Calculated properties

low quartz (silicon dioxide), missing O atom, charge +1, spin 1/2, about C1 symmetry, nucleus: O with 2 Si at 1.61 to 1.62 Å, 3.47 Å from the atom with the most spin; HSE06 (remark: this charge is never the stable one); ¹⁷O principal hyperfine coupling constant (smallest in magnitude) -2.47 MHz; ¹⁷O A-tensor eigenvalue of intermediate magnitude -2.49 MHz; oxygen-17 hyperfine interaction tensor eigenvalue farthest from zero -3.56 MHz; core contribution to the ¹⁷O Fermi contact term 0.14 MHz
interstitial F at the Σ7 (321)[-111] symmetric tilt grain boundary in CsCl-type RuAl, 3.0 at/nm² of solute; r2SCAN + Landauer transport (remark: this method missed its lab check on pure metals' clean boundaries; may not be converged); solute contribution to the specific grain boundary resistance 0.13 fΩ m²; area-specific resistance 1.25 fΩ m²; mean electron reflectivity 63.2 %; Landauer conductance per unit area 0.5038 ×10¹⁵ S/m²